Computed values

compound  system  functional  remark  Fermi contact term a$_{iso}$ for ⁶⁷Zn [MHz]  smallest-magnitude principal component of the zinc-67 hyperfine interaction [MHz]  intermediate-magnitude principal value of the ⁶⁷Zn hyperfine tensor [MHz]  principal value of A(⁶⁷Zn) with the largest magnitude [MHz]
amorphous GaZnO_x (Ga/Zn = 1/2)  Zn atom (neighbours O at 1.90 and 1.93 Å; nearest metal Zn at 2.59 Å; 2.83 Å from the defect) at an O vacancy holding one H (charge 0; as H on metal; the missing O was bonded to 1 Ga and 3 Zn; nearest metals Ga at 2.0 Å, Zn at 2.0 Å, Zn at 2.5 Å, Zn at 2.5 Å and Zn at 2.8 Å)  LAK on r2SCAN geometries  not checked against measurements; a learned potential made the glass; the isotropic part lacks core polarization; this form is never the stable one in HSE06  351  339  343  371